DFT results

Crystal	Space group	Case	Theory	Result
GeTiO<sub>4</sub>	Cmmm	using the GeSiO<sub>4</sub> cell parameters	GGA-PBE	mean NN distance 1.844 angstrom; average distance from the Ti site to its 6 nearest neighbors 1.883 angstrom
Ni<sub>2</sub>Pd<sub>4</sub>Fe<sub>3</sub>Si<sub>3</sub>	P-3m1	-	AM05	degree of spin polarisation around E<sub>F</sub> -55.43 %; maximum spin magnetic moment on a single atom 2.786 μ_B